Computed values

Task: estimate the AM05 result for substitutional molybdenum on the indium site (Mo<sub>In</sub>) in delafossite copper indium oxide (substituted fraction x = 1/7).
Answer: net spin magnetization integrated over the cell 2.926 μB and max. atomic spin moment m<sub>s</sub> 2.275 μB

Q: What does r²SCAN+D4 give for a neutral indium vacancy (V<sub>In</sub>) (site 1 of 2) in Ga<sub>2</sub>In<sub>2</sub>S<sub>3</sub>Te (P3m1) (supercell size: 32 atoms) (remark: doubtful)?
A: The net spin magnetization integrated over the cell is 1 μB.

Task: estimate the LDA result for substitutional phosphorus on the selenium site (P<sub>Se</sub>) in GeSe<sub>2</sub> (germanium diselenide) (C2/m) (substituted fraction x = 1/24).
Answer: net spin magnetization integrated over the cell 1 μB and max. atomic spin moment m<sub>s</sub> 0.663 μB

Task: estimate the r²SCAN result for a neutral Ge vacancy (site 2 of 7) in Ge7Si (Pm) (32-atom cell) (remark: doubtful: the moment doesn't fit the electron count, so bands are partly filled on this k-mesh).
Answer: net spin magnetization integrated over the cell 0.518 μB and max. atomic spin moment m<sub>s</sub> 0.205 μB

Q: What does SCAN give for a neutral magnesium vacancy (V<sub>Mg</sub>) (site 2 of 2) in MgCrO<sub>4</sub> (magnesium chromate) (C2/m) (supercell size: 24 atoms)?
A: The net spin magnetization integrated over the cell is 2 μB and the max. atomic spin moment m<sub>s</sub> is 0.645 μB.

Q: What does PBEsol give for Ti substituting for Ga in wurtzite GaN (P63mc) (1 in 24) (remark: doubtful: the k-mesh, or the interpolation on it, may be too coarse)?
A: The net spin magnetization integrated over the cell is 0.481 μB and the max. atomic spin moment m<sub>s</sub> is 0.340 μB.

Q: What does r²SCAN give for C substituting for N (next to 2 Mg and 2 Ta) in MgTa2N4 (Cmcm) (1 in 24)?
A: The net spin magnetization integrated over the cell is 1 μB and the max. atomic spin moment m<sub>s</sub> is 0.455 μB.

Q: What does PBEsol give for a neutral oxygen vacancy (V<sub>O</sub>) (site 1 of 2) in Ti<sub>2</sub>FeLiO<sub>6</sub> (R3) (supercell size: 40 atoms) (remark: not the ground state)?
A: The net spin magnetization integrated over the cell is 18 μB and the max. atomic spin moment m<sub>s</sub> is 3.702 μB.

Q: What does LDA give for a neutral fluorine vacancy (V<sub>F</sub>) in BiSF (P6<sub>3</sub>mc) (supercell size: 24 atoms) (remark: doubtful)?
A: The net spin magnetization integrated over the cell is 0.109 μB and the max. atomic spin moment m<sub>s</sub> is 0.034 μB.

Task: estimate the r²SCAN result for Sb substituting for Ti (site 2 of 3) in HfTi3O8 (Cm) (1 in 9).
Answer: net spin magnetization integrated over the cell 0.926 μB and max. atomic spin moment m<sub>s</sub> 0.107 μB

Task: estimate the PBEsol result for substitutional copper on the zinc site (Cu<sub>Zn</sub>) in ZnNaSeH (R-3m) (substituted fraction x = 1/8).
Answer: net spin magnetization integrated over the cell 0.926 μB and max. atomic spin moment m<sub>s</sub> 0.241 μB

Q: What does PBEsol give for substitutional bromine on the oxygen site (Br<sub>O</sub>) in Ni<sub>2</sub>GeO<sub>4</sub> (nickel germanate) (Fd-3m) (substituted fraction x = 1/16)?
A: The net spin magnetization integrated over the cell is 15.04 μB and the max. atomic spin moment m<sub>s</sub> is 1.545 μB.

Q: What does AM05 give for substitutional hydrogen on the oxygen site (H<sub>O</sub>) (4-fold site) in orthorhombic lanthanum yttrium oxide (Pnma) (substituted fraction x = 1/24)?
A: The net spin magnetization integrated over the cell is 1 μB and the max. atomic spin moment m<sub>s</sub> is 0.252 μB.

Q: What does rev-vdW-DF2+U give for substitutional boron on the silicon site (B<sub>Si</sub>) in SiWO<sub>5</sub> (C2/c) (substituted fraction x = 1/4)?
A: The net spin magnetization integrated over the cell is 0.994 μB and the max. atomic spin moment m<sub>s</sub> is 0.091 μB.

Task: estimate the r²SCAN result for substitutional cadmium on the bismuth site (Cd<sub>Bi</sub>) in mullite-type Fe<sub>4</sub>Bi<sub>2</sub>O<sub>9</sub> (substituted fraction x = 1/4) (remark: not the ground state).
Answer: net spin magnetization integrated over the cell 39 μB and max. atomic spin moment m<sub>s</sub> 4.035 μB

Task: estimate the PBEsol result for substitutional ruthenium on the iron site (Ru<sub>Fe</sub>) (site 1 of 3) in Fe<sub>4</sub>OF<sub>7</sub> (Imm2) (substituted fraction x = 1/12) (remark: doubtful: the moment doesn't fit the electron count, so bands are partly filled on this k-mesh).
Answer: net spin magnetization integrated over the cell 3.106 μB and max. atomic spin moment m<sub>s</sub> 3.583 μB

Task: estimate the N12 result for substitutional zinc on the gold site (Zn<sub>Au</sub>) in Au<sub>2</sub>CoSc<sub>3</sub> (P4/mmm) (12.5% Zn substitution) (remark: doubtful).
Answer: net spin magnetization integrated over the cell 0.214 μB

Q: What does r²SCAN give for a neutral nickel vacancy (V<sub>Ni</sub>) in Al<sub>5</sub>Ni<sub>2</sub>CoRu<sub>2</sub> (P4/mmm) (supercell size: 40 atoms) (remark: doubtful)?
A: The net spin magnetization integrated over the cell is 2.319 μB.

Q: What does r²SCAN give for substitutional magnesium on the hafnium site (Mg<sub>Hf</sub>) in HfO<sub>2</sub> (hafnia) (Pca2<sub>1</sub>) (substituted fraction x = 1/8)?
A: The net spin magnetization integrated over the cell is 2 μB, the max. atomic spin moment m<sub>s</sub> is 0.585 μB and the median optical transition energy is 1.951 eV.

Task: estimate the PBEsol result for a neutral titanium vacancy (V<sub>Ti</sub>) in TiCrAgS<sub>4</sub> (P2/m) (supercell size: 28 atoms).
Answer: net spin magnetization integrated over the cell 10.01 μB and max. atomic spin moment m<sub>s</sub> 2.524 μB

Task: estimate the PBEsol result for substitutional titanium on the aluminum site (Ti<sub>Al</sub>) (site 3 of 5) in Al<sub>5</sub>InSb<sub>6</sub> (Pm) (substituted fraction x = 1/10).
Answer: net spin magnetization integrated over the cell 1 μB and max. atomic spin moment m<sub>s</sub> 0.829 μB

Q: What does r²SCAN give for O substituting for F in Tl2GeF6 (Fm-3m) (1 in 24)?
A: The net spin magnetization integrated over the cell is 1 μB and the max. atomic spin moment m<sub>s</sub> is 0.533 μB.

Task: estimate the PBEsol result for Cu<sub>3</sub>Li<sub>12</sub>Se<sub>2</sub>Br<sub>13</sub> (Cm) (dopants far apart) (remark: doubtful: the moment doesn't fit the electron count, so bands are partly filled on this k-mesh).
Answer: net spin magnetization integrated over the cell 0.840 μB and max. atomic spin moment m<sub>s</sub> 0.393 μB

Task: estimate the PBEsol result for Se substituting for Ag in Ag2ZnSnS4 (I-42m) (1 in 10) (remark: doubtful).
Answer: net spin magnetization integrated over the cell 0.250 μB and max. atomic spin moment m<sub>s</sub> 0.038 μB

Task: estimate the r²SCAN+D3(BJ) result for substitutional antimony on the tellurium site (Sb<sub>Te</sub>) in Mg<sub>3</sub>Se<sub>2</sub>Te (Cc) (substituted fraction x = 1/8).
Answer: net spin magnetization integrated over the cell 1 μB and max. atomic spin moment m<sub>s</sub> 0.279 μB

Task: estimate the vdW-DF-cx result for a neutral iodine-on-palladium antisite defect in Rb2PdI6 (I4/m) (supercell of 36 atoms) (remark: doubtful).
Answer: net spin magnetization integrated over the cell 0.491 μB and max. atomic spin moment m<sub>s</sub> 0.103 μB

Task: estimate the r²SCAN result for substitutional phosphorus on the tellurium site (P<sub>Te</sub>) in Rb<sub>3</sub>FrTe<sub>2</sub> (P-4m2) (substituted fraction x = 1/8).
Answer: net spin magnetization integrated over the cell 1 μB

Task: estimate the r²SCAN result for substitutional germanium on the nitrogen site (Ge<sub>N</sub>) in Lu<sub>2</sub>C<sub>3</sub>N<sub>6</sub> (R32) (substituted fraction x = 1/18).
Answer: net spin magnetization integrated over the cell 1 μB and max. atomic spin moment m<sub>s</sub> 0.103 μB

Q: What does LDA give for a neutral Al vacancy (5-fold site) in Al2O3 (P63/mmc) (40-atom cell)?
A: The net spin magnetization integrated over the cell is 2.998 μB and the max. atomic spin moment m<sub>s</sub> is 0.380 μB.

Task: estimate the SOGGA result for a neutral cadmium vacancy (V<sub>Cd</sub>) (site 1 of 2) in ordered Cd<sub>0.25</sub>Zn<sub>0.75</sub>O (Pm) (supercell size: 32 atoms) (remark: doubtful: the moment doesn't fit the electron count, so bands are partly filled on this k-mesh).
Answer: net spin magnetization integrated over the cell 1.387 μB and max. atomic spin moment m<sub>s</sub> 0.317 μB

Q: What does r²SCAN+rVV10 give for neutral interstitial oxygen (O<sub>i</sub>) in NiMgF<sub>5</sub> (C2/c) (supercell size: 28 atoms) (remark: not the ground state)?
A: The net spin magnetization integrated over the cell is 4 μB and the max. atomic spin moment m<sub>s</sub> is 0.929 μB.

Task: estimate the TM result for substitutional vanadium on the lanthanum site in rhombohedral LAO (substituted fraction x = 1/8).
Answer: net spin magnetization integrated over the cell 2 μB and max. atomic spin moment m<sub>s</sub> 1.798 μB